crystal; case; method; remark; reactant-complex free energy at 25 °C, referenced to the free reactants [kJ/mol]; relative free energy ΔG of the adduct IM1 at 25 °C (separated reactants taken as zero) [kJ/mol]; Gibbs free energy change ΔG on going from the separated reactants to the second TS (Ge–O bond formation) at 25 °C [kJ/mol]; Gibbs free energy of the second intermediate (adduct) relative to the separated reactants at 25 °C [kJ/mol]; Gibbs energy of the third transition state relative to the separated reactants (Ge-Ge breaks, 25 °C) [kJ/mol]; G_rel of intermediate 3 (bond cleaved, new substituent on the central atom, 25 °C, zero at isolated reactants) [kJ/mol]
Ge wet-etch step modeled by Ge-Ge cleavage of the Ge(GeH3)F2-GeH3 cluster with F⁻(aq); 3 additional explicit water molecules, 1 M etchant, associative mechanism; ωB97M-V/SMD//B3LYP-D4; this method missed its lab check; 29.7; 11.4; 64.8; 60.4; 124.6; 110.7